Calculated properties

ZrSi2 in Cmcm, 0.2 at% Zr above stoichiometry
functional: PBEsol + transition-state theory with r2SCAN vibrations
remark: the same calculation in r2SCAN missed its lab check on diffusion in compounds; a lower path may exist
Arrhenius activation energy at 300 °C of the net-transport (not tracer) diffusivity of Si (along c): 0.55 eV
log10 of the net-transport (not tracer) diffusivity of Si in cm²/s at 100 °C (along c): -11.3
log10 of the net-transport (not tracer) diffusivity of Si in cm²/s at 300 °C (along c): -8.7
log10 of the net-transport (not tracer) diffusivity of Si in cm²/s at 400 °C (along c): -8.0

Mo5Si3 in I4/mcm, 0.2 at% Si above stoichiometry
functional: RPBE + transition-state theory with r2SCAN vibrations
remark: the same calculation in r2SCAN missed its lab check on diffusion in compounds; a lower path may exist
Arrhenius activation energy at 300 °C of the net-transport (not tracer) diffusivity of Si (along c): 3.16 eV
log10 of the net-transport (not tracer) diffusivity of Si in cm²/s at 100 °C (along c): -41.6
log10 of the net-transport (not tracer) diffusivity of Si in cm²/s at 300 °C (along c): -26.7
log10 of the net-transport (not tracer) diffusivity of Si in cm²/s at 400 °C (along c): -22.6